Computed values

The 10 non-hydroxyl O atoms (those within 4 Å of the defect) at interstitial H (charge -1; as a hydroxyl; nearest metals Ga at 2.3 Å, Ga at 2.4 Å, Ga at 2.7 Å, Zn at 2.7 Å and Zn at 2.7 Å) in non-crystalline InGaZnO₄ was studied in DFT (r2SCAN) (remark: not checked against measurements; a learned potential made the glass; the structure isn't a minimum in HSE06; it may ionize in a larger cell; metals trap two of the electrons, and in HSE06 such forms are almost never as stable as charge +1; includes a lasting rearrangement of the glass; without the cell's charged background, about 0.2 eV higher per unit of positive charge), where its site-averaged initial-state O 1s CLBE shift relative to the same sites without the defect equals 0.09 eV.